First-principles data

Pb3HgTe4 [P4/mmm] by PET-MAD-S 1.6 (machine-learned potential) -> formation energy -0.39 eV atom⁻¹
LaIn2 [Imma] by AM05 -> formation energy -0.55 eV atom⁻¹
tetragonal RbBr2 [I4/mmm, tetragonal] by optB88-vdW -> formation energy -1.59 eV atom⁻¹
trigonal Cd4Zn4S7Se [P3m1, trigonal] by BLYP (remark: doubtful: it includes the strain energy of another functional's geometry) -> formation energy -0.71 eV atom⁻¹
YGaP2 [P-4m2] by AM05 -> formation energy -0.55 eV atom⁻¹
TiO3 [R-3m] by vdW-DF (remark: doubtful: it includes the strain energy of another functional's geometry) -> formation energy -1.98 eV atom⁻¹
tetragonal SrPtZn2Si [I4mm, tetragonal] by optB88-vdW -> formation energy -0.59 eV atom⁻¹
cubic Ba2ZrMnO6 [Fm-3m, cubic] by DFT (r2SCAN) (remark: not the ground state) -> formation energy -3.08 eV atom⁻¹